Computed values

the study of doping limits (r2SCAN, against HSE06's band edges) predicts that triclinic BaSi7P10 (P1) has a depth of the n-type pinning level below the bottom of the conduction band of -0.66 eV, a p-type Fermi level limit above E_v of 0.10 eV and a higher of the two doping limits, each measured into the gap from its band edge of 0.10 eV.
the study of doping limits (r2SCAN+rVV10, against HSE06's band edges) predicts that wurtz-stannite Li2CdSnS4 has a depth of the n-type pinning level below the bottom of the conduction band of 0.64 eV and a p-type Fermi level limit above E_v of 1.07 eV.
the study of doping limits (r2SCAN+rVV10, against HSE06's band edges) predicts that hexagonal La3AgSiS7 (P6_3) has a depth of the n-type pinning level below the bottom of the conduction band of 0.882 eV.
the study of doping limits (r2SCAN, against HSE06's band edges) predicts that tetragonal zinc orthosilicate (I-42d) has a depth of the n-type pinning level below the bottom of the conduction band of -0.53 eV and a p-type Fermi level limit above E_v of 1.03 eV.
the study of doping limits (r2SCAN, against HSE06's band edges) predicts that YVO4 (I41/amd) has a depth of the n-type pinning level below the bottom of the conduction band of -0.96 eV and a p-type Fermi level limit above E_v of 0.93 eV.
the study of doping limits (r2SCAN+rVV10, against HSE06's band edges) predicts that orthorhombic SrAg2SiS4 (I222) has a depth of the n-type pinning level below the bottom of the conduction band of 1.452 eV and a p-type Fermi level limit above E_v of -1.12 eV.
the study of doping limits (r2SCAN, against HSE06's band edges) predicts that tetragonal Ag2MgSiTe4 (I-42m) has a depth of the n-type pinning level below the bottom of the conduction band of 0.89 eV, a p-type Fermi level limit above E_v of 0.04 eV and a lesser of the p-type doping limit above E_V and the n-type doping limit below E_C of 0.04 eV.
the study of doping limits (r2SCAN, against HSE06's band edges) predicts that rhombohedral Pb4SnTeS4 (R3m) has a depth of the n-type pinning level below the bottom of the conduction band of 0.161 eV and a p-type Fermi level limit above E_v of -0.03 eV.
the study of doping limits (r2SCAN+rVV10, against HSE06's band edges) gives orthorhombic BaLaCuTe3 (Cmcm) a depth of the n-type pinning level below the bottom of the conduction band of 0.26 eV and a p-type Fermi level limit above E_v of 0.20 eV.
the study of doping limits (r2SCAN, against HSE06's band edges) gives Al2CS (I-42d) a depth of the n-type pinning level below the bottom of the conduction band of -0.77 eV, a p-type Fermi level limit above E_v of 1.17 eV and a higher of the two doping limits, each measured into the gap from its band edge of 1.17 eV.
the study of doping limits (r2SCAN+rVV10, against HSE06's band edges) predicts that rhombohedral Hg3In2Se6 (R3) has a depth of the n-type pinning level below the bottom of the conduction band of -0.18 eV, a p-type Fermi level limit above E_v of 0.69 eV and a lesser of the p-type doping limit above E_V and the n-type doping limit below E_C of -0.18 eV.
the study of doping limits (r2SCAN, against HSE06's band edges) predicts that Al2CTe (I-42d) has a depth of the n-type pinning level below the bottom of the conduction band of -1.66 eV and a p-type Fermi level limit above E_v of 0.55 eV.
the study of doping limits (r2SCAN, against HSE06's band edges) gives orthorhombic LiCaBi (Pnma) a depth of the n-type pinning level below the bottom of the conduction band of -0.238 eV and a p-type Fermi level limit above E_v of -1.04 eV.
the study of doping limits (r2SCAN, against HSE06's band edges) gives CdAlSbTe (R3m) a depth of the n-type pinning level below the bottom of the conduction band of 0.27 eV and a p-type Fermi level limit above E_v of 0.25 eV.
the study of doping limits (r2SCAN+rVV10, against HSE06's band edges) predicts that CdZn4Se5 (I-4m2) has a depth of the n-type pinning level below the bottom of the conduction band of -0.10 eV and a p-type Fermi level limit above E_v of -0.41 eV.
the study of doping limits (r2SCAN, against HSE06's band edges) gives orthorhombic dibarium silicate a depth of the n-type pinning level below the bottom of the conduction band of 0.97 eV.
the study of doping limits (r2SCAN, against HSE06's band edges) predicts that K2NiF4-type dicalcium germanate has a depth of the n-type pinning level below the bottom of the conduction band of 1.14 eV and a p-type Fermi level limit above E_v of 0.98 eV.
the study of doping limits (r2SCAN, against HSE06's band edges) gives monoclinic Li3Zn2SbO6 (C2/m) a depth of the n-type pinning level below the bottom of the conduction band of 1.75 eV and a p-type Fermi level limit above E_v of 1.37 eV.
the study of doping limits (r2SCAN, against HSE06's band edges) gives monoclinic BaPb4Zr2Ti3O15 (Pm) a depth of the n-type pinning level below the bottom of the conduction band of 1.11 eV.
the study of doping limits (r2SCAN+rVV10, against HSE06's band edges) predicts that orthorhombic silver(I) selenate (Fddd) has a depth of the n-type pinning level below the bottom of the conduction band of 0.00 eV.
the study of doping limits (r2SCAN, against HSE06's band edges) gives Pr3GaO6 (Cmc21) a depth of the n-type pinning level below the bottom of the conduction band of 0.69 eV and a p-type Fermi level limit above E_v of 0.93 eV.
the study of doping limits (r2SCAN, against HSE06's band edges) gives Sr3Rh(CN)3 (P63/m) a depth of the n-type pinning level below the bottom of the conduction band of -0.078 eV and a p-type Fermi level limit above E_v of 0.32 eV.
the study of doping limits (r2SCAN, against HSE06's band edges) predicts that tetragonal SnGe2Si (I-42d) has a depth of the n-type pinning level below the bottom of the conduction band of -0.33 eV and a p-type Fermi level limit above E_v of -1.38 eV.
the study of doping limits (r2SCAN+rVV10, against HSE06's band edges) predicts that rhombohedral SbAsTeSe2 (R3m) has a depth of the n-type pinning level below the bottom of the conduction band of 0.27 eV, a p-type Fermi level limit above E_v of -0.25 eV and a higher of the two doping limits, each measured into the gap from its band edge of 0.27 eV.